{"formula": "orthorhombic PtAl3 intermetallic", "sg": "#62", "case": "(100) face, 6.8 Å slab", "xc": "r²SCAN", "E_surf [J m-2]": 1.34}
{"formula": "(110) monoclinic tantalum niobium carbide Ta4Nb2C5 surface", "sg": "#12", "case": "4.5 Å slab", "xc": "r²SCAN", "E_surf [J m-2]": 3.03}
{"formula": "monoclinic V7Mo2 intermetallic", "sg": "#12", "case": "(100) face, 17.9 Å slab", "xc": "PBEsol", "E_surf [J m-2]": 3.18}
{"formula": "rhombohedral TiCo2Al2 intermetallic", "sg": "#160", "case": "(11-20) face, 5.5 Å slab", "xc": "PET-OMat-S (machine-learned potential)", "remark": "doubtful: the cells may differ in a second way, such as a distortion that only some of them made, so their differences needn't come from the stated change", "E_surf [J m-2]": 1.48}
{"formula": "tetragonal YNi2Zn4 intermetallic", "sg": "#136", "case": "(001) face, 8.0 Å slab", "xc": "LDA", "remark": "doubtful: it includes the strain energy of another functional's geometry", "E_surf [J m-2]": 2.01}
{"formula": "(100) tetragonal rhodium zinc antimonide Rh4Zn3Sb surface", "sg": "#139", "case": "8.6 Å slab", "xc": "r²SCAN", "E_surf [J m-2]": 1.55}
{"formula": "tetragonal SrRhNiGa2 intermetallic", "sg": "#119", "case": "(100) face, 4.1 Å slab", "xc": "HSE06", "remark": "doubtful: it includes the strain energy of another functional's geometry", "E_surf [J m-2]": 1.14}
{"formula": "(110) orthorhombic barium lanthanum oxide Ba3LaO4 surface", "sg": "#31", "case": "11.5 Å slab", "xc": "r²SCAN", "E_surf [J m-2]": 0.25}
{"formula": "Mn3Co7", "sg": "P4/mmm", "case": "(101) surface, 7.2 Å film", "xc": "PBEsol", "remark": "not the ground state; doubtful", "E_surf [J m-2]": 3.21}
{"formula": "(100) tetragonal iron palladium phosphide FePdP surface", "sg": "#129", "case": "10.8 Å slab", "xc": "PBEsol+SOC", "remark": "doubtful: it includes the strain energy of another functional's geometry", "E_surf [J m-2]": 1.97}
{"formula": "(100) monoclinic tantalum cobalt silicide Ta2CoSi2 surface", "sg": "#12", "case": "8.4 Å slab", "xc": "PBEsol", "E_surf [J m-2]": 2.82}
{"formula": "tetragonal WRu3 intermetallic", "sg": "#139", "case": "(100) face, 5.7 Å slab", "xc": "optB88-vdW", "remark": "doubtful: it includes the strain energy of another functional's geometry", "E_surf [J m-2]": 3.29}
{"formula": "tetragonal Ca4PtAu intermetallic", "sg": "#123", "case": "(101) face, 12.1 Å slab", "xc": "r²SCAN+D3(BJ)", "E_surf [J m-2]": 0.61}
{"formula": "tetragonal NbMo4 intermetallic", "sg": "#87", "case": "(110) face, 15.0 Å slab", "xc": "HSE06", "remark": "doubtful: it includes the strain energy of another functional's geometry", "E_surf [J m-2]": 3.44}
{"formula": "(001) tetragonal titanium orthosilicate surface", "sg": "#113", "case": "11.4 Å slab", "xc": "HSE06", "E_surf [J m-2]": 2.25}
{"formula": "tetragonal Ru2PtNiAl4 intermetallic", "sg": "#123", "case": "(110) face, 8.5 Å slab", "xc": "HSE12", "remark": "doubtful: it includes the strain energy of another functional's geometry", "E_surf [J m-2]": 2.16}
{"formula": "NbPd2", "sg": "I4/mmm", "case": "(110) surface, 11.8 Å film", "xc": "LDA (VWN)", "remark": "doubtful: it includes the strain energy of another functional's geometry", "E_surf [J m-2]": 2.06}
{"formula": "tetragonal V8Ru intermetallic", "sg": "#139", "case": "(101) face, 5.6 Å slab", "xc": "HISS", "remark": "doubtful: it includes the strain energy of another functional's geometry", "E_surf [J m-2]": 3.05}
{"formula": "cubic Rh3Ga intermetallic", "sg": "#221", "case": "(111) face, 13.1 Å slab", "xc": "BEEF-vdW", "remark": "doubtful: it includes the strain energy of another functional's geometry", "E_surf [J m-2]": 1.47}
{"formula": "(10-10) hexagonal calcium vanadium germanide CaVGe3 surface", "sg": "#194", "case": "10.6 Å slab", "xc": "PBEsol", "E_surf [J m-2]": 1.03}
{"formula": "Au4ZnGe", "sg": "Fddd", "case": "(010) surface, 8.9 Å film", "xc": "vdW-DF2", "remark": "doubtful: it includes the strain energy of another functional's geometry", "E_surf [J m-2]": 0.12}
{"formula": "MgAu2AgAl2", "sg": "P-3m1", "case": "(10-10) surface, 11.6 Å film", "xc": "PET-OMat-S (machine-learned potential)", "E_surf [J m-2]": 1.02}
{"formula": "(001) tetragonal lithium copper titanium sulfide Li2Cu2TiS4 surface", "sg": "#121", "case": "22.5 Å slab", "xc": "PBEsol", "E_surf [J m-2]": 0.45}
{"formula": "cubic Sc2RuIr intermetallic", "sg": "#225", "case": "(110) face, 9.0 Å slab", "xc": "HSE06", "remark": "doubtful: it includes the strain energy of another functional's geometry", "E_surf [J m-2]": 2.32}
{"formula": "KGaPo2", "sg": "I4/mcm", "case": "(100) surface, 8.7 Å film", "xc": "HSE12", "remark": "doubtful: it includes the strain energy of another functional's geometry", "E_surf [J m-2]": 0.16}
{"formula": "tetragonal TaNbCrFe intermetallic", "sg": "#99", "case": "(110) face, 6.5 Å slab", "xc": "HSE06", "remark": "doubtful: it includes the strain energy of another functional's geometry", "E_surf [J m-2]": 2.20}
{"formula": "(110) tetragonal ordered Rb0.8K0.2I surface", "sg": "#139", "case": "14.5 Å slab", "xc": "N12", "remark": "doubtful: it includes the strain energy of another functional's geometry", "E_surf [J m-2]": 0.04}
{"formula": "orthorhombic Ni6Cu5Al intermetallic", "sg": "#71", "case": "(001) face, 16.0 Å slab", "xc": "r²SCAN+rVV10", "E_surf [J m-2]": 2.50}
{"formula": "Ir4Ni5", "sg": "I4/mmm", "case": "(110) surface, 11.0 Å film", "xc": "PET-OMat-S (machine-learned potential)", "E_surf [J m-2]": 2.50}
{"formula": "(100) tetragonal strontium telluride SrTe2 surface", "sg": "#140", "case": "10.4 Å slab", "xc": "r²SCAN+SOC", "remark": "doubtful: it includes the strain energy of another functional's geometry", "E_surf [J m-2]": 0.43}
{"formula": "(110) orthorhombic PtGeS surface", "sg": "#29", "case": "8.3 Å slab", "xc": "r²SCAN", "E_surf [J m-2]": 1.46}
{"formula": "orthorhombic TiAu2Zn2 intermetallic", "sg": "#63", "case": "(001) face, 4.3 Å slab", "xc": "rev-vdW-DF2", "remark": "doubtful: it includes the strain energy of another functional's geometry", "E_surf [J m-2]": 1.20}